DFT (PBEsol) predicts that In6N2AsPSb2 in Cm, monoclinic has a density of states within about 0.4 eV of the Fermi level of 0.191 states/eV per atom, a highest zone-centre vibration of the computed cell of 482.6 cm⁻¹ and an energy of mixing from In3NAsSb and In3NPSb in the P3m1 structure of 0.194 meV/atom. r2SCAN+SOC gives RuCoNi2Si8 in P4/mmm, tetragonal a density of states within about 0.4 eV of the Fermi level of 0.299 states/eV per atom. r2SCAN meta-GGA gives Hf5Zn in P4/mmm, tetragonal a density of states within about 0.4 eV of the Fermi level of 1.000 states/eV per atom. rMS-RPBEl predicts that hexagonal MoP has a density of states within about 0.4 eV of the Fermi level of 0.395 states/eV per atom. HSE06 hybrid DFT predicts that In4NSb2As in Cm, monoclinic has a density of states within about 0.4 eV of the Fermi level of 0.086 states/eV per atom. HSE12s predicts that Sc3Rh3Fe2CoCd3 in Imm2 (remark: doubtful: it relaxed to a cell whose proportions differ from the given one's by over 8%) has a density of states within about 0.4 eV of the Fermi level of 0.546 states/eV per atom, a spin polarisation near the Fermi level of -21.80 %, a largest spin moment on one atom of 3.552 μB and an energy of mixing from ScRhFeCd and ScRhCoCd in the F-43m structure of 10.88 meV/atom. vdW-DF3-opt2 gives NiPtPd8Bi2 in C2/m (at 4.5 GPa) a density of states within about 0.4 eV of the Fermi level of 0.861 states/eV per atom. HSE06 hybrid DFT predicts that MgHgIrCu3 in R3m, rhombohedral has a density of states within about 0.4 eV of the Fermi level of 0.302 states/eV per atom, a highest zone-centre vibration of the computed cell of 304.2 cm⁻¹ and an energy of mixing from Mg2IrCu3 and Hg2IrCu3 in the R-3m structure of -36.41 meV/atom. DFT-LDA predicts that Sc3GaO in Pm-3m has a density of states within about 0.4 eV of the Fermi level of 0.643 states/eV per atom. DFT (PBEsol) predicts that Y2CoRu3P4 in C222, orthorhombic has a density of states within about 0.4 eV of the Fermi level of 0.502 states/eV per atom, a shear modulus (Hill average) of 103.9 GPa, a Young's modulus (Hill average) of 261.0 GPa, a highest zone-centre vibration of the computed cell of 424.8 cm⁻¹, an energy of mixing from YCo2P2 and YRu2P2 in the I4/mmm structure of 28.15 meV/atom and a Poisson's ratio (Hill average) of 0.255. DFT-LDA predicts that Zr2CoAl8 in P4/mmm, tetragonal has a density of states within about 0.4 eV of the Fermi level of 0.365 states/eV per atom. SG4 predicts that Nb2WPt in Immm, orthorhombic has a density of states within about 0.4 eV of the Fermi level of 0.993 states/eV per atom. vdW-DF-cx predicts that Au4Al in I4/m, tetragonal has a density of states within about 0.4 eV of the Fermi level of 0.283 states/eV per atom. rVV10 predicts that Ti4AsPS4 in P2/m, monoclinic has a density of states within about 0.4 eV of the Fermi level of 0.626 states/eV per atom, a shear modulus (Hill average) of 28.90 GPa, a Young's modulus (Hill average) of 73.51 GPa, a highest zone-centre vibration of the computed cell of 373.9 cm⁻¹, an energy of mixing from Ti2PS2 and Ti2AsS2 in the R-3m structure of 3.034 meV/atom and a Poisson's ratio (Hill average) of 0.272. DFT (PBEsol) gives Sc2MnAgC in P4/mmm (+1.5% uniaxial strain along [001], other dimensions held) a density of states within about 0.4 eV of the Fermi level of 0.706 states/eV per atom, a highest zone-centre vibration of the computed cell of 707.4 cm⁻¹, a largest spin moment on one atom of 2.237 μB, an energy relative to the unstrained cell of 2.497 meV/atom and a uniaxial stress, positive in tension of 3.705 GPa. DFT-LDA gives TiHf2Ge6 in C222, orthorhombic a density of states within about 0.4 eV of the Fermi level of 0.435 states/eV per atom. r2SCAN+SOC predicts that LaYSc2Au4Al4 in C2/m (on the lattice of LaYSc2Au4Ga4) has a density of states within about 0.4 eV of the Fermi level of 0.460 states/eV per atom. DFT-LDA predicts that Hf2Nb2NiPd in P4mm, tetragonal has a density of states within about 0.4 eV of the Fermi level of 0.804 states/eV per atom. r2SCAN+D3(BJ)-ATM predicts that Sr2N2Cl in C2/c has a density of states within about 0.4 eV of the Fermi level of 0.380 states/eV per atom. HSE06 hybrid DFT gives ScNiRh2B2 in Cccm a density of states within about 0.4 eV of the Fermi level of 0.269 states/eV per atom, a shear modulus (Hill average) of 124.4 GPa, a Young's modulus (Hill average) of 317.1 GPa, a highest zone-centre vibration of the computed cell of 780.4 cm⁻¹, a Poisson's ratio (Hill average) of 0.274 and a longitudinal speed of sound in a polycrystal of 7.165 km/s. DFT (PBEsol) gives GaAlIn2As4 in P2/m a density of states within about 0.4 eV of the Fermi level of 0.387 states/eV per atom and a highest zone-centre vibration of the computed cell of 258.1 cm⁻¹. r2SCAN+SOC predicts that YTiSi in P4/nmm, tetragonal has a density of states within about 0.4 eV of the Fermi level of 0.947 states/eV per atom. r2SCAN+D3(BJ)-ATM predicts that Hf4VS6Se4 in P3m1, trigonal has a density of states within about 0.4 eV of the Fermi level of 0.185 states/eV per atom, a spin polarisation near the Fermi level of 65.89 % and a largest spin moment on one atom of 1.398 μB. DFT (PBEsol) gives Sc3HfCu2 in P4/mmm, tetragonal a density of states within about 0.4 eV of the Fermi level of 0.995 states/eV per atom. r2SCAN meta-GGA predicts that Ti4ZrV3C4 in R3m has a density of states within about 0.4 eV of the Fermi level of 0.740 states/eV per atom. r2SCAN meta-GGA gives Mo2WRu3Ni6 in C2/m, monoclinic a density of states within about 0.4 eV of the Fermi level of 0.832 states/eV per atom, a highest zone-centre vibration of the computed cell of 255.7 cm⁻¹ and an energy of mixing from WRuNi2 and MoRuNi2 in the P4/mmm structure of -0.709 meV/atom. BEEF-vdW predicts that TaWSe3S in Pm, monoclinic has a density of states within about 0.4 eV of the Fermi level of 0.534 states/eV per atom. DFT (PBEsol) gives LaTi2Co2 in Fmmm, orthorhombic a density of states within about 0.4 eV of the Fermi level of 0.885 states/eV per atom and a highest zone-centre vibration of the computed cell of 306.5 cm⁻¹. rev-vdW-DF2 gives La6AsP3Se2 in C2, monoclinic (under biaxial strain of +2.4% in the (100) plane) a density of states within about 0.4 eV of the Fermi level of 0.376 states/eV per atom. r2SCAN meta-GGA gives Ru2Ge in Immm, orthorhombic a density of states within about 0.4 eV of the Fermi level of 0.923 states/eV per atom and a highest zone-centre vibration of the computed cell of 272.3 cm⁻¹. r2SCAN+rVV10 predicts that W2O2Cl3F3 in Pm, monoclinic has a density of states within about 0.4 eV of the Fermi level of 0.614 states/eV per atom and a highest zone-centre vibration of the computed cell of 839.1 cm⁻¹. DFT (PBEsol) gives ZrVO4 in Pc a density of states within about 0.4 eV of the Fermi level of 0.345 states/eV per atom, a spin polarisation near the Fermi level of 93.80 % and a largest spin moment on one atom of 0.812 μB.